Task: estimate the HSE06 result for C14H22Cl4N2NiO10 [P-1].
Answer: calculated smallest direct gap 4.93 eV

Q: What does r²SCAN give for Ba2PrPaO6 [P21/c]?
A: The electron effective mass m* along a direction tilted 15° from the reciprocal axis a* is 23 m_e.

Q: What does r²SCAN give for NaHgGaF6 [P-31c, no. 163]?
A: The minimum gallium–fluorine bond distance d_min is 1.90 angstrom, the minimum mercury–fluorine bond distance d_min is 2.31 angstrom and the minimum sodium–fluorine bond distance d_min is 2.34 angstrom.

Q: What does r²SCAN give for La3Zn2Si4 [C2/m, no. 12]?
A: The real part ε1 of the complex permittivity for 633 nm light is -0.22 and the optical dielectric constant (imaginary part, 633 nm) is 16.

Task: estimate the r²SCAN result for Zr3Ta3FeGa2 [P-62m, no. 189].
Answer: DOS at EF 0.70 per eV per atom

Q: What does r²SCAN give for YbZr2Ru3 [P4/mmm, no. 123]?
A: The DOS at EF is 0.82 per eV per atom.

Task: estimate the r²SCAN result for Ca2RhAu3Ga4 [P-4m2, no. 115].
Answer: ε2^inter(0.5 eV) 63, ε2^inter(0.75 eV) 54, ε2^inter(1 eV) 53, ε2^inter(1.25 eV) 33, ε2^inter(1.5 eV) 26 and ε2^inter(2 eV) 17

Q: What does r²SCAN give for Sc8PSe3S4 [R-3m]?
A: The DOS at EF is 0.48 per eV per atom.

Q: What does r²SCAN give for BaPb4Zr2Ti3O15 [Pm, no. 6]?
A: The mean atoms-in-molecules (AIM) basin volume for Ba is 21.5 Å3, the mean atoms-in-molecules (AIM) basin volume for Pb is 20.4 Å3, the mean atoms-in-molecules (AIM) basin volume for Zr is 10.0 Å3, the mean atoms-in-molecules (AIM) basin volume for Ti is 7.3 Å3 and the mean atoms-in-molecules (AIM) basin volume for O is 13.2 Å3.

Q: What does r²SCAN + SOC give for C9H14Br4 [P-1]?
A: The r2SCAN+SOC band gap is 3.58 eV.

Q: What does r²SCAN give for Hf2NiAu3Al2 [P3m1]?
A: The mean atoms-in-molecules (AIM) basin volume for Hf is 13.9 Å3, the mean atoms-in-molecules (AIM) basin volume for Ni is 16.9 Å3, the mean atoms-in-molecules (AIM) basin volume for Au is 25.2 Å3 and the mean atoms-in-molecules (AIM) basin volume for Al is 8.6 Å3.

Task: estimate the r²SCAN+rVV10 result for LaAtCl2 [P21/m].
Answer: E_above_hull 0.0 meV atom⁻¹, crystallographic density Dx 5.76 g/cm³ and DFT+SOC formation energy -2.369 eV atom⁻¹

Q: What does r²SCAN give for HfTiMoZn [P4mm, no. 99]?
A: The 3d-projected electron count per Zn site in the occupied bands is 9.9 and the normalized first moment of the occupied Zn 3d projected density of states about EF is -7.17 eV.

Task: estimate the r²SCAN result for scandium oxide fluoride (ScOF) [Pbca, no. 61].
Answer: 3d-projected electron count per Sc site in the occupied bands 1.1, occupied Sc 3d band centre relative to the VBM -2.48 eV, 2p-projected electron count per O site in the occupied bands 5.0, occupied O 2p band centre relative to the VBM -1.32 eV, 2p-projected electron count per F site in the occupied bands 5.6 and occupied F 2p band centre relative to the VBM -3.65 eV

Q: What does r²SCAN+rVV10 give for CaAgSb2 [P4/nmm, no. 129]?
A: The electric field gradient Vzz at Ca is 0.60 ×10²¹ V/m², the asymmetry parameter η of the Ca EFG tensor is 0.00, the Ca NQCC (absolute value) is 0.594 MHz, the max. NQR freq. (Ca) is 0.127 MHz, the electric field gradient Vzz at Ag is 0.72 ×10²¹ V/m² and the asymmetry parameter η of the Ag EFG tensor is 0.00.

Task: estimate the r²SCAN result for Rh13Ir3 [Amm2, no. 38].
Answer: volume per atom 14 Å3/atom

Q: What does r²SCAN+rVV10 give for Ag4SbTe4 [C2/m, no. 12]?
A: The real part ε1 of the complex permittivity for 633 nm light is 13 and the optical dielectric constant (imaginary part, 633 nm) is 15.

Q: What does r²SCAN give for Rh2MnIn [Fm-3m]?
A: The mean atoms-in-molecules (AIM) basin volume for Rh is 17.9 Å3, the mean atoms-in-molecules (AIM) basin volume for Mn is 10.9 Å3 and the mean atoms-in-molecules (AIM) basin volume for In is 14.4 Å3.

Q: What does r²SCAN+U shifted to the HSE06 gap give for TlAg2UCl8 [P-1, no. 2]?
A: The long-wavelength refractive index is 1.94, the high-frequency dielectric constant is 3.78, the real refractive index (589 nm) is 2.04, the birefringence Δn at long wavelengths is 0.167, the birefringence (λ = 589 nm) is 0.184 and the threshold energy for direct absorption of 1 per micrometer is 1.61 eV.

Q: What does HSE06 give for BaBiSb [P3m1, no. 156]?
A: The calculated band-gap energy is 0.0 eV.

Task: estimate the r²SCAN result for K4ZnPu3O12 [Im-3m, no. 229].
Answer: volume per atom 15 Å3/atom

Q: What does r²SCAN give for Mg2NiAu [P4/mmm, no. 123]?
A: The size of the spin moment per nickel atom with spin-orbit interaction included is 0.36 μB.

Q: What does r²SCAN give for HfTaNb14 [Cmmm, no. 65]?
A: The mean atoms-in-molecules (AIM) basin volume for Hf is 16.2 Å3, the mean atoms-in-molecules (AIM) basin volume for Ta is 20.2 Å3 and the mean atoms-in-molecules (AIM) basin volume for Nb is 18.3 Å3.

Q: What does r²SCAN give for mercury(I) nitrite (HgNO2) [P21/c, no. 14]?
A: The r2SCAN band gap before spin-orbit correction is 2.21 eV.